DFT results

| crystal | space group | theory | states at the Fermi level per eV per atom of its element (Y 4d) | states at the Fermi level per eV per atom of its element (Zn 3d) |
|---|---|---|---|---|
| tetragonal Y3Zn2 | P4/mbm, #127 | DFT-r2SCAN | 0.66 | 0.008 |